ZrSrGe₂O₇ (C2, monoclinic), temperature: 300; Boltzmann equation in r2SCAN; average κL (r2SCAN, 300 K) 2.47 W/m·K; lowest directional κL at 300 K (r2SCAN, phonon BTE) 1.82 W/m·K; max-to-min anisotropy ratio of the phonon thermal conductivity at 300 K from r²SCAN BTE calculations 1.71; average frequency-normalised phonon linewidth at 300 K (Boltzmann transport, r2SCAN) 3.36 %; off-diagonal share of the lattice thermal conductivity at 300 K from r2SCAN Boltzmann transport 15.85 %
HgMg₃Te₄ (I-42m, tetragonal), temperature: 300; Boltzmann equation in r2SCAN; average κL (r2SCAN, 300 K) 2.14 W/m·K; lowest directional κL at 300 K (r2SCAN, phonon BTE) 2.01 W/m·K; max-to-min anisotropy ratio of the phonon thermal conductivity at 300 K from r²SCAN BTE calculations 1.10; average frequency-normalised phonon linewidth at 300 K (Boltzmann transport, r2SCAN) 1.65 %; off-diagonal share of the lattice thermal conductivity at 300 K from r2SCAN Boltzmann transport 3.49 %
AlSiCN (Pmn2₁, orthorhombic), temperature: 300; Boltzmann equation in r2SCAN; average κL (r2SCAN, 300 K) 255.36 W/m·K; lowest directional κL at 300 K (r2SCAN, phonon BTE) 234.38 W/m·K; max-to-min anisotropy ratio of the phonon thermal conductivity at 300 K from r²SCAN BTE calculations 1.26; average frequency-normalised phonon linewidth at 300 K (Boltzmann transport, r2SCAN) 0.18 %; off-diagonal share of the lattice thermal conductivity at 300 K from r2SCAN Boltzmann transport 0.04 %
ZnCd₄Se₅ (I-4, tetragonal), temperature: 300; Boltzmann equation in r2SCAN; average κL (r2SCAN, 300 K) 5.33 W/m·K; lowest directional κL at 300 K (r2SCAN, phonon BTE) 4.82 W/m·K; max-to-min anisotropy ratio of the phonon thermal conductivity at 300 K from r²SCAN BTE calculations 1.16; average frequency-normalised phonon linewidth at 300 K (Boltzmann transport, r2SCAN) 2.41 %; off-diagonal share of the lattice thermal conductivity at 300 K from r2SCAN Boltzmann transport 2.42 %
Zn3BeS4 (I-42m), temperature: 300; Boltzmann equation in r2SCAN; average κL (r2SCAN, 300 K) 19.0 W/m·K; lowest directional κL at 300 K (r2SCAN, phonon BTE) 18.58 W/m·K; max-to-min anisotropy ratio of the phonon thermal conductivity at 300 K from r²SCAN BTE calculations 1.06; average frequency-normalised phonon linewidth at 300 K (Boltzmann transport, r2SCAN) 0.75 %; off-diagonal share of the lattice thermal conductivity at 300 K from r2SCAN Boltzmann transport 0.55 %
CaLaMgTaO6 (P21), temperature: 300; Boltzmann equation in r2SCAN; average κL (r2SCAN, 300 K) 3.67 W/m·K; lowest directional κL at 300 K (r2SCAN, phonon BTE) 3.42 W/m·K; max-to-min anisotropy ratio of the phonon thermal conductivity at 300 K from r²SCAN BTE calculations 1.18; average frequency-normalised phonon linewidth at 300 K (Boltzmann transport, r2SCAN) 2.44 %; off-diagonal share of the lattice thermal conductivity at 300 K from r2SCAN Boltzmann transport 12.32 %
Al₂MgSiN₄ (Pmn2₁, orthorhombic), temperature: 300; Boltzmann equation in r2SCAN; average κL (r2SCAN, 300 K) 103.7 W/m·K; lowest directional κL at 300 K (r2SCAN, phonon BTE) 100.79 W/m·K; max-to-min anisotropy ratio of the phonon thermal conductivity at 300 K from r²SCAN BTE calculations 1.07; average frequency-normalised phonon linewidth at 300 K (Boltzmann transport, r2SCAN) 0.30 %; off-diagonal share of the lattice thermal conductivity at 300 K from r2SCAN Boltzmann transport 0.00 %
Zr₈O₂N₃ (R-3m, rhombohedral), temperature: 300; Boltzmann equation in r2SCAN (remark: without scattering by electrons; metallic, and in good metals electrons carry most of the heat; the lattice part leaves out scattering by electrons, so may be too high); average κL (r2SCAN, 300 K) 16.9 W/m·K; lowest directional κL at 300 K (r2SCAN, phonon BTE) 12.15 W/m·K; max-to-min anisotropy ratio of the phonon thermal conductivity at 300 K from r²SCAN BTE calculations 1.58